formula & space group & system & method & excess of the least direct gap over the band gap in PBEsol-1/2 on S 3p, Se 4p and Te 5p [eV] \\
\hline
Mg4TeSe2S & R-3m & shells: S 3p Se 4p Te 5p & PBEsol-1/2 on S 3p, Se 4p and Te 5p & 0.65 \\